- c-Si, complex formed by substitutional carbon and the fluorine interstitial (C_{Si}–F_{i}), charge +1, C1 but nearly Cs symmetry, local vibrational mode: the 2nd highest of 4: RPBE at r2SCAN's lattice ω_harm (64-site cell, 1 k-point) 617 1/cm